| crystal | system | theory | remark | result |
|---|---|---|---|---|
| NO(ads) on Ir(111) with an initial EtCp coverage of 1.9 per nm² | 1.61 nm² cell | RPBE//rev-vdW-DF2 | the same calculation in rev-vdW-DF2 missed its lab check on clean surfaces; the layer rearranges into a lower form than its reference | energy of adsorption (negative = exothermic) -1.51 eV |
| Zr(NEtMe)4 adsorbed on bare GaN(10-10) | coverage 0.55 per nm², intact | rev-vdW-DF2//r2SCAN+rVV10 | not checked against measurements; partly dissociated, with a bond stretched by over 18% | adsorption energy, defined as E(adsorbate/surface) − E(surface) − E(free adsorbate) -4.04 eV |
| SiHCl<sub>3</sub> on Si-terminated Mo<sub>3</sub>Si(110) with 8.9 preadsorbed Si atoms per nm² | 1.35 nm² cell | optB88-vdW//rev-vdW-DF2 | the same calculation in rev-vdW-DF2 missed its lab check on clean surfaces | energy of adsorption (negative = exothermic) -0.60 eV |
| RhCl(CO)<sub>2</sub>* on Al/Rh-terminated RhAl(110) with Rh* preadsorbed at 15.8 nm⁻² | 1.01 nm² cell | r2SCAN+rVV10//rev-vdW-DF2 | the same calculation in rev-vdW-DF2 missed its lab check on clean surfaces; the surface itself rearranges | energy of adsorption (negative = exothermic) -4.54 eV |
| Ru(C6H6)(chd) adsorbed on Ru(0001) precovered with 7.5 CO per nm² | 1.59 nm² cell, chd: 1,3-cyclohexadiene | rev-vdW-DF2 | this method missed its lab check on clean surfaces | energy of adsorption (negative = exothermic) -2.04 eV; change in adsorption energy relative to the clean surface (positive = weaker binding) -0.28 eV |
| BCl<sub>3</sub> on alpha-cristobalite SiO<sub>2</sub>(101) bearing 4.9 surface Cl per nm² | coverage 0.61 per nm², intact | ωB97M-V//r2SCAN+rVV10 | not checked against measurements | adsorption energy, defined as E(adsorbate/surface) − E(surface) − E(free adsorbate) -0.35 eV |
| RhCl(PF3)2 adsorbed on Rh(211) precovered with 5.6 Cl per nm² | 1.78 nm² cell | optB88-vdW//rev-vdW-DF2 | the same calculation in rev-vdW-DF2 missed its lab check on clean surfaces; a bond is so stretched that an adsorbate may be little more than its pieces; an adsorbed state may be short-lived; it may split as it lands | energy of adsorption (negative = exothermic) -2.96 eV; change in adsorption energy relative to the clean surface (positive = weaker binding) 1.26 eV |
| MoCl<sub>5</sub> on Si-terminated tetragonal MoSi<sub>2</sub>(112) with 4.8 preadsorbed Cl atoms per nm² | 1.24 nm² cell | optB88-vdW//rev-vdW-DF2 | the same calculation in rev-vdW-DF2 missed its lab check on clean surfaces; the surface itself rearranges; the layer rearranges into a higher form than its reference, and a lower one may exist; it may split as it lands | energy of adsorption (negative = exothermic) -1.34 eV |
| CH<sub>3</sub>NH<sub>2</sub> adsorbate on Al/Cu-terminated θ-phase CuAl<sub>2</sub>(101) | - | r2SCAN+rVV10//rev-vdW-DF2 | the same calculation in rev-vdW-DF2 missed its lab check | energy of adsorption (negative = exothermic) -1.23 eV; formation energy relative to CH<sub>4</sub>(g), NH<sub>3</sub>(g) and H<sub>2</sub>(g) -0.08 eV |